O_i point defect near the interface of a-Al<sub>2</sub>O<sub>3</sub> on a-SiO<sub>2</sub>, 5.5 Å into the amorphous Al2O3 from interface 2, bonded to 1 O at charge +2, bonded to 2 Al at charge -2
functional: HISS
remark: one site in one model; a metastable level in HSE06; the defect moves or rebonds away from this site; not converged with the cell's size; its depth differs with its charge; the same calculation in HSE06 missed its lab check
(-1/-2) charge transition level above the VBM of amorphous Al<sub>2</sub>O<sub>3</sub>: 2.49 eV